Calculations on tetragonal Ti-Nb-Al compound TiNbAl₆ (P4/mmm) with DFT (PBEsol) yield an elastic constant C33 of 256.0 GPa, an elastic constant C44 of 106.2 GPa, a Poisson's ratio (Hill average) of 0.172, a longitudinal speed of sound in a polycrystal of 8.028 km/s, a transverse speed of sound in a polycrystal of 5.054 km/s and an elastic Debye temperature of 662.6 K.
With DFT (PBEsol), we obtain for CaInCrF6 (P312) an elastic constant C33 of 29.17 GPa, an elastic constant C44 of 9.87 GPa, a largest spin moment on one atom of 2.506 μB, a Poisson's ratio (Hill average) of 0.361, a longitudinal speed of sound in a polycrystal of 3.657 km/s and a transverse speed of sound in a polycrystal of 1.707 km/s.
Calculations on trigonal TiMo₃S₆Te₂ (P3m1) with rVV10 yield an elastic constant C33 of 53.42 GPa, an elastic constant C44 of 9.14 GPa and a Poisson's ratio (Hill average) of 0.272.
Calculations on rhombohedral In₄BSb₅ (R3m) with r2SCAN meta-GGA yield an elastic constant C33 of 102.0 GPa, an elastic constant C44 of 21.47 GPa, a Poisson's ratio (Hill average) of 0.305, a Vickers hardness (empirical estimate) of 3.218 GPa, a longitudinal speed of sound in a polycrystal of 3.679 km/s and a transverse speed of sound in a polycrystal of 1.948 km/s.
With DFT (PBEsol), we obtain for rhombohedral Na₂TlBiI₆ (sodium thallium bismuth iodide) (R3) an elastic constant C33 of 19.36 GPa, an elastic constant C44 of 6.20 GPa, a Poisson's ratio (Hill average) of 0.362, a longitudinal speed of sound in a polycrystal of 1.981 km/s, a transverse speed of sound in a polycrystal of 0.922 km/s and an elastic Debye temperature of 89.84 K.
Calculations on Ti4NiAl (I422) with DFT (PBEsol) yield an elastic constant C33 of 168.6 GPa, an elastic constant C44 of 16.48 GPa, a Drude plasma energy (mean over directions) of 2.283 eV, a Drude plasma energy (in the basal plane) of 1.777 eV, a Drude plasma energy (along c) of 3.052 eV and a resistivity times mean free path, ρλ (mean over directions) of 14.82 10⁻¹⁶ Ω m².
With DFT (PBEsol), we obtain for tetragonal Nb-Pt-Ni compound Nb₂PtNi (P4/mmm) an elastic constant C33 of 389.4 GPa, an elastic constant C44 of 140.5 GPa, a Drude plasma energy (mean over directions) of 6.460 eV, a Drude plasma energy (in the basal plane) of 6.447 eV, a Drude plasma energy (along c) of 6.485 eV and a resistivity times mean free path, ρλ (mean over directions) of 7.460 10⁻¹⁶ Ω m².
With DFT (PBEsol), we obtain for trigonal Mg₂BeP₂ (magnesium beryllium phosphide) (P3m1) (remark: doubtful: two programs disagree under PBEsol) an elastic constant C33 of 63.88 GPa.